Simulation summary

## Na3As-type trirubidium antimonide, point defect Sn_Sb, 1 in 6
PBEsol results
remark: doubtful: the moment doesn't fit the electron count, so bands are partly filled on this k-mesh
net spin moment of the cell: 1.249 μB
largest spin moment on one atom: 0.302 μB

## thortveitite-type magnesium diarsenate(110) surface, 10.2 Å film
HSE06@PBE results
electron affinity: 3.65 eV

## Al12Mo2NbTa (#47)
PBEsol results
lattice constant a: 3.794 Å
lattice constant b: 7.640 Å
lattice constant c: 8.410 Å

## C2Ge2Pb3Sn(11-20) surface (#156), 10.3 Å film
PBE results
density of states within about 0.2 eV of the Fermi level: 0.309 states/eV per atom